Computed values

With PBEsol, we obtain for AlInMgO6Sn in R3 an effective mass of electrons of 0.26 m₀.

With r²SCAN, we obtain for GaIn6N2Sb5 in R3m an atomic volume of 28.7 A^3/atom.